InGaZnO4 in P2/m, W on In's site next to a vacancy of Ga, Ga and Zn ordered in rows, charge +1, spin 1/2, on the In site with 6 O at a mean 2.19 Å, about C1 symmetry, nucleus: In with 6 O at 2.14 to 2.21 Å, 4.85 Å from the atom with the most spin by PBEsol on HSE06 geometries (remark: not fully relaxed; the isotropic part lacks core polarization) → isotropic part of the ¹¹⁵In hyperfine interaction -3.66 MHz, anisotropic ¹¹⁵In hyperfine interaction constant b (A∥ = a + 2b) 0.14 MHz
bixbyite In2O3 in Ia-3, vacancy of In, charge +2, spin 3/2, on the In site with 6 O at a mean 2.19 Å, about C2 symmetry, nucleus: In with 5 O at 2.10 to 2.19 Å, 4.57 Å from the atom with the most spin, mean of 2 alike by r2SCAN on HSE06 geometries (remark: a lower, rearranged state exists; the state is in doubt; the ground state is unsure; the isotropic part lacks core polarization) → isotropic part of the ¹¹⁵In hyperfine interaction -10.9 MHz, anisotropic ¹¹⁵In hyperfine interaction constant b (A∥ = a + 2b) 0.20 MHz